Simulation summary

DFT-PBEsol gives O-deficient orthorhombic Pca2_1 HfO2 with uncompensated vacancies on 1.56% of the O sites ((001) layer strained 0% along both in-plane axes, Hf32O63 cell, single ferroelectric domain, long axis labeled 1, polarized along axis 3 relative to the fluorite structure) (remark: not checked against measurements) an effective piezoelectric coefficient d33,f of a clamped film along the film normal of -3.88 pm/V.